DFT results

With PET-OMat-S (machine-learned potential), we obtain for Sr [Im-3m] an incompressibility of 11 GPa. As measured, Sr (fcc, Fm-3m) has a bulk modulus of 12 GPa.